First-principles data

crystal & space group & case & functional & remark & result \\
\hline
monoclinic Fe$_{5}$C$_{2}$ & #15 & - & r2SCAN+DMFT at 600 K with a fixed double counting, paramagnetic, with an assumed rate for phonons & - & DMFT-calculated specific electrical resistance at 600 K 84 μΩ·cm; DFT+DMFT thermopower S(600 K) 0.6 uV/K \\
Tb2Fe3Al & R-3m & - & r2SCAN+DMFT at 600 K with a fixed double counting, paramagnetic, with an assumed rate for phonons & - & DMFT-calculated specific electrical resistance at 600 K 113 μΩ·cm \\
BiRu2O7 & I212121 & - & r2SCAN+DMFT at 600 K, paramagnetic, with an assumed rate for phonons & - & DMFT-calculated specific electrical resistance at 600 K 177 μΩ·cm; DFT+DMFT thermopower S(600 K) -0.4 uV/K \\
tetragonal Mn$_{2}$FeB$_{2}$ & #127 & - & r2SCAN+DMFT at 600 K with a fixed double counting, paramagnetic, with an assumed rate for phonons & - & DMFT-calculated specific electrical resistance at 600 K 88 μΩ·cm \\
MnCu3 & Pm-3m & - & r2SCAN+DMFT at 600 K with a fixed double counting, paramagnetic, with an assumed rate for phonons & - & DMFT-calculated specific electrical resistance at 600 K 86 μΩ·cm; S(600 K) from paramagnetic DMFT 43 uV/K \\
tetragonal Fe$_{6}$Ga$_{2}$B & #123 & double counting: fixed, bands: r2scan, kelvin: 600 & r2SCAN+DMFT at 600 K with a fixed double counting, paramagnetic, with an assumed rate for phonons & - & DMFT-calculated specific electrical resistance at 600 K 132 μΩ·cm; S(600 K) from paramagnetic DMFT 1 uV/K \\
NbFe3Ni12 & Im-3m & double counting: fixed, bands: r2scan, kelvin: 600 & r2SCAN+DMFT at 600 K with a fixed double counting, paramagnetic, with an assumed rate for phonons & - & DMFT-calculated specific electrical resistance at 600 K 144 μΩ·cm \\
hexagonal Ca$_{2}$IrO$_{4}$ & #189 & - & r2SCAN+DMFT at 600 K, paramagnetic, with an assumed rate for phonons & - & DMFT-calculated specific electrical resistance at 600 K 1934 μΩ·cm \\
monoclinic Fe$_{8}$Ga$_{2}$Si & #12 & - & r2SCAN+DMFT at 600 K with a fixed double counting, paramagnetic, with an assumed rate for phonons & - & DMFT-calculated specific electrical resistance at 600 K 145 μΩ·cm; S(600 K) from paramagnetic DMFT -7 uV/K \\
K2NiF4-type Ba2RuO4 & I4/mmm & - & r2SCAN+DMFT at 600 K, paramagnetic, with an assumed rate for phonons & - & DMFT-calculated specific electrical resistance at 600 K 292 μΩ·cm \\
tetragonal Fe$_{5}$Al$_{4}$ & #139 & - & r2SCAN+DMFT at 600 K with a fixed double counting, paramagnetic, with an assumed rate for phonons & - & DMFT-calculated specific electrical resistance at 600 K 133 μΩ·cm \\
tetragonal LaCoSb$_{2}$ & #129 & - & r2SCAN+DMFT at 600 K with a fixed double counting, paramagnetic, with an assumed rate for phonons & with mostly assumed scattering & DMFT-calculated specific electrical resistance at 600 K 63 μΩ·cm \\
3R-silver nickel oxide & - & - & r2SCAN+DMFT at 600 K, paramagnetic, with an assumed rate for phonons & - & DMFT-calculated specific electrical resistance at 600 K 178 μΩ·cm \\
monoclinic WMn$_{3}$B$_{4}$ & #6 & - & r2SCAN+DMFT at 600 K with a fixed double counting, paramagnetic, with an assumed rate for phonons & - & DMFT-calculated specific electrical resistance at 600 K 105 μΩ·cm; S(600 K) from paramagnetic DMFT 6 uV/K \\
HoFe2Ge2 & I4/mmm & - & r2SCAN+DMFT at 600 K with a fixed double counting, paramagnetic, with an assumed rate for phonons & - & DMFT-calculated specific electrical resistance at 600 K 160 μΩ·cm \\
monoclinic FeCoB$_{2}$ & #11 & double counting: fixed, bands: r2scan, kelvin: 600 & r2SCAN+DMFT at 600 K with a fixed double counting, paramagnetic, with an assumed rate for phonons & with mostly assumed scattering & DMFT-calculated specific electrical resistance at 600 K 121 μΩ·cm \\
tetragonal MnCo$_{2}$Ga$_{3}$ & #123 & - & r2SCAN+DMFT at 600 K with a fixed double counting, paramagnetic, with an assumed rate for phonons & - & DMFT-calculated specific electrical resistance at 600 K 147 μΩ·cm; S(600 K) from paramagnetic DMFT 0.0 uV/K \\
Mn6CoRu & Cmmm & - & r2SCAN+DMFT at 600 K with a fixed double counting, paramagnetic, with an assumed rate for phonons & - & DMFT-calculated specific electrical resistance at 600 K 102 μΩ·cm; S(600 K) from paramagnetic DMFT 0.0 uV/K \\
L10 MnPd & - & double counting: fixed, bands: r2scan, kelvin: 600 & r2SCAN+DMFT at 600 K with a fixed double counting, paramagnetic, with an assumed rate for phonons & - & DMFT-calculated specific electrical resistance at 600 K 115 μΩ·cm; DFT+DMFT thermopower S(600 K) 23.9 uV/K \\